w-AlN, Al(i), q = -1, point group C1 by RPBE at r2SCAN's lattice (remark: the structure may be metastable in r2SCAN; the structure changed as it relaxed) → bond length Al-N (the shortest at the defect) 1.841 Å